{"formula": "anatase TiO2 with 1 Bi for Ti and 1 Ta for Ti in 8 formula units", "case": "lowest arrangement found, stress-free, space group P1", "xc": "r²SCAN+rVV10", "remark": "not checked against measurements", "effective coordination number of Bi": 5.6, "largest displacement of Bi from its ideal site [Å]": 0.07, "mean bond length of Ta [Å]": 1.971, "shortest bond of Ta [Å]": 1.933, "effective coordination number of Ta": 5.9, "largest displacement of Ta from its ideal site [Å]": 0.16}